DFT results

When cubic TiSiO4 (space group F-43m, No. 216) (lattice parameters set to GeSiO4 values) is calculated with DFT-PBE, the conduction-band effective mass is 3.09 mₑ.
When K2NiF4-type Sr2ZrO4 is calculated with GLLB-SC (remark: doubtful), the conduction-band effective mass is 0.64 mₑ.